compound  system  functional  remark  ¹⁷O QCC (C_Q) [MHz]  quadrupole asymmetry parameter η
amorphous InGaZnO₄ quenched at 270 K/ps  O atom (bonded to 2 In and 1 Ga; to 3 In and 1 Ga without the defect; 3.66 Å from the defect) at interstitial H (charge +1; as a hydroxyl; nearest metals Ga at 2.4 Å, Ga at 2.6 Å, In at 2.7 Å, In at 2.8 Å and Ga at 2.9 Å)  DFT (r2SCAN)  such values missed their lab check; a learned potential made the glass  3.48  0.52